Simulation summary

InGaS2 (Pmn21), (100) surface, 9.4 Å film | HSE06@PBE | electron affinity 4.3 eV
rhombohedral ScFeCl6 (R3), freestanding sheet, 1 layer | LAK | electron affinity 6.4 eV
orthorhombic WMoTe4 (Pmma), freestanding sheet, 1 layer | PBE0@PBE | electron affinity 3.0 eV
rh-In2O3(0001) slab, 7.3 Å film | PBEsol+D3(BJ) | electron affinity 5.1 eV [measured: In2O3 (Ia-3): electron affinity 4.5 eV]
SiSSe (P3m1), sheet, 1 layer | optB88-vdW (remark: doubtful) | electron affinity 5.5 eV
ZrTiO4 (Pmn21), (100) surface, 7.9 Å film | PBE+U | electron affinity 3.1 eV
w-InN(11-20) slab, 5.3 Å film | DFT (PBEsol) | electron affinity 4.9 eV [measured: InN (P63mc): electron affinity 5.7 eV]
monoclinic HfZrS4 (C2/m), freestanding sheet, 2 layers | rev-vdW-DF2 | electron affinity 5.5 eV